DFT results

VBaS$_3$, (110) slab, ~11 Å thick, outermost S replaced by Te by DFT-PBEsol → magnetic moment per atom 0.09 μB/atom
Ni$_4$Pd$_2$Co (R3m), (11$\bar{2}$0) surface, 6.4 Å thick by DFT-PBEsol → magnetic moment per atom 0.76 μB/atom
Co$_4$IrRu (Amm2), (010) surface, 5.2 Å thick by DFT (r2SCAN) → magnetic moment per atom 1.51 μB/atom
SnV$_2$ZrSe$_8$ (C2) by vdW-DF-cx → magnetic moment per atom 0.17 μB/atom
helvite (Mn$_4$Be$_3$Si$_3$O$_{12}$S) by LAK (remark: not the ground state) → magnetic moment per atom 0.87 μB/atom
NiPt$_2$Fe (I$\bar{4}$m2) by hybrid DFT (HSE06) → magnetic moment per atom 1.29 μB/atom
Rh4Co (I4/m) by DFT (r2SCAN) → magnetic moment per atom 0.71 μB/atom
Sr2CuGe2O7 (P-421m) by r2SCAN+D3(BJ) → magnetic moment per atom 0.08 μB/atom
Cu$_2$NiCo (R$\bar{3}$m) by optB88-vdW → magnetic moment per atom 0.43 μB/atom
CrSi$_2$ (Fddd), (001) surface, 10.5 Å thick by DFT (r2SCAN) → magnetic moment per atom 0.27 μB/atom
MnTiSc$_2$Si$_2$ (P$\bar{4}$m2), (001) surface, 21.1 Å thick by DFT-PBEsol → magnetic moment per atom 0.14 μB/atom
CoAuK$_2$O$_4$ (Amm2), (010) surface, 11.1 Å thick by r2SCAN+rVV10 → magnetic moment per atom 0.25 μB/atom